First-principles data

Compound & Space group & Method & Result \\
\hline
Pt4BiP & C2/m & r2SCAN & mean interband ε″ (800–2500 nm) 41 \\
NaBe2GaCl6 & C2/c & r2SCAN & number of electrons in occupied 4s states per Ga atom 1.9; barycentre of the filled part of the Ga 4s band referenced to the valence band edge E_v -2.10 eV; number of electrons in occupied 4p states per Ga atom 0.7; number of electrons in occupied 3p states per Cl atom 5.4; barycentre of the filled part of the Cl 3p band referenced to the valence band edge E_v -2.27 eV \\
double perovskite La2MnTiO6 & - & r²SCAN+U & ⟨q_Bader⟩(La) 2.15 e; ⟨q_Bader⟩(Mn) 1.53 e; ⟨q_Bader⟩(Ti) 2.35 e; ⟨q_Bader⟩(O) -1.36 e \\
YZn2Ga & P63/mmc & r2SCAN & volume-normalized absorption cross section of a small nanosphere in water (400–700 nm) 11 μm²/μm³; volume-normalized absorption cross section of a small nanosphere in water (700–1350 nm) 3.1 μm²/μm³ \\
LaPd2SnP & P4/nmm & HSE06 & calculated SOC-corrected band gap 0.00 eV \\
Ba2LuCrO6 & Fm-3m & r²SCAN+U & absolute value of eQV_zz/h at the lutetium nucleus 109 MHz; maximum lutetium nuclear quadrupole resonance (NQR) frequency 23.3 MHz; principal EFG component V_zz at the Cr site -9.57 ×10²¹ V/m²; electric field gradient asymmetry η at the chromium nucleus 0.00; absolute value of eQV_zz/h at the chromium nucleus 34.7 MHz; maximum chromium nuclear quadrupole resonance (NQR) frequency 17.4 MHz \\
RbFeF4 & P4/mbm & r²SCAN+U shifted to the HSE06 gap & static refractive index n(0) 1.52; high-frequency dielectric constant 2.30; real part of the complex refractive index at 589 nm 1.53; static electronic birefringence 0.024; birefringence at 589 nm 0.026; constringence 43 \\
Ba2NiSb2 & C2/m & r²SCAN+rVV10 & free-carrier plasma frequency 1.92 eV; Fermi-surface rms average of v_F 2.73 ×10⁵ m/s; λ × ρ_0 41.2 ×10⁻¹⁶ Ω m²; ħω_p,min 0.78 eV; maximum plasma energy ħω_p 2.94 eV; product of resistivity and electron mean free path along the most favourable axis 21.0 ×10⁻¹⁶ Ω m² \\
C12H22N4O10 & P-1 & r²SCAN+rVV10 & m_h* (2° from b) 1.6 m0 \\
RbAmS4 & P4/nbm & r²SCAN+rVV10 & volume per atom 24.6 A^3/atom \\
Cs2BiInBr6 & P21/c & r²SCAN+rVV10 & effective mass of conduction electrons along a direction inclined 12° to the reciprocal lattice vector a* 0.37 m0; electron m* at 12° relative to the c axis 0.42 m0; m_e*[010] 0.53 m0 \\
Y2Ir3ZnSi4 & P-4m2 & r2SCAN & ε_2 at 3 eV excluding the intraband (Drude) term 8.3; ε_2 at 5 eV excluding the intraband (Drude) term 8.3 \\
Na3InPa2Te6 & C2/m & r²SCAN+rVV10 & volume per atom 32.9 A^3/atom \\
AlTe & R3m & r²SCAN+rVV10 & NN Al–Al separation 2.56 Å; distance between the nearest aluminum and tellurium atoms 2.67 Å \\
Tb2ReB6 & Pbam & r2SCAN & C44 202 GPa; C55 206 GPa; C66 193 GPa \\
cubic InN & - & r2SCAN & ⟨q_Bader⟩(In) 1.53 e; ⟨q_Bader⟩(N) -1.53 e \\